Computed values

GGA-PBEsol run on SnSiO4 in P21 (remark: doubtful) finished: hole effective mass (harmonic mean over directions) = 5.378 m₀